{"compound": "otherwise clean Si0.5Ge0.5(001)-(2×1) coherently strained to Si (−2.0% strain)", "system": "reaction H* + H* → H2(g) (recombinative desorption) at neighbouring atoms of two dimers in one row (Ge-H and Ge-H), A = 2.36 nm² per surface cell", "method": "r²SCAN+rVV10", "remark": "not checked against measurements; a state with two lone dangling bonds may have a lower, spin-polarized form; one random arrangement of the alloy", "reaction energy with products at infinite separation [eV]": 1.00, "reaction energy, final state = products on the surface before desorption [eV]": 0.92, "E_des (product) [eV]": 0.07}
{"compound": "amorphous SiO2 with 4.1 OH per nm²", "system": "reaction Mo(CO)6 → Mo(CO)5* + CO at a full inhibitor layer of butyltrihydroxysilane (bound by Si(nBu)(OH)3 + H* → SiC4H11O2* + H2O; 2.8 per nm²), 1.45 nm² cell", "method": "rev-vdW-DF2//r²SCAN+rVV10", "remark": "not checked against measurements; one patch of a glass that a learned potential made; the slab has a lower form", "adsorbed-product state energy with respect to the isolated reactants [eV]": 1.45, "energy of the separated products relative to the separated reactants [eV]": 1.77}
{"compound": "dissociation of adsorbed CH3CH2CH2CH3 into CH3CH2CH2CH2* and H* on Si-terminated CoSi2(111)", "method": "RPBE//rev-vdW-DF2", "remark": "not checked against measurements", "reaction energy at infinite separation of the adsorbed species [eV]": 0.10}
{"compound": "reaction H2* → 2 H* on Si-terminated ZrSi2(021) (axes c < a < b)", "method": "rev-vdW-DF2", "remark": "not checked against measurements", "reaction energy at infinite separation of the adsorbed species [eV]": -0.97}
{"compound": "the reaction AlH(CH3)2Cl* + CoCl* → AlH(CH3)Cl* + Co(CH3)Cl* on Al/Co-terminated CoAl(110)", "method": "r²SCAN+rVV10//rev-vdW-DF2", "remark": "this method puts whole depositions too far uphill; the energy of spin polarization is rev-vdW-DF2's; the program warned about an electronic state; the slab's lower magnetic state isn't used", "reaction energy at infinite separation of the adsorbed species [eV]": -0.50}
{"compound": "breakup of surface-bound I2 into 2 adsorbed I on TaSi2(10-12) terminated by Si", "method": "r²SCAN+rVV10//rev-vdW-DF2", "remark": "not checked against measurements; the surface itself rearranges", "reaction energy at infinite separation of the adsorbed species [eV]": -2.81}
{"compound": "the reaction NHN* → NH* + N* on Hf/N-terminated HfN(100)", "method": "rev-vdW-DF2", "remark": "not checked against measurements; the program warned about an electronic state", "reaction energy at infinite separation of the adsorbed species [eV]": 0.22}
{"compound": "the reaction Ir(Me-amd)(CO)* → Ir(Me-amd)* + CO* on Ir(111)", "system": "Me-amd: N,N'-dimethylacetamidinate", "method": "r²SCAN+rVV10//rev-vdW-DF2", "remark": "this method puts whole depositions too far uphill", "reaction energy at infinite separation of the adsorbed species [eV]": 0.10}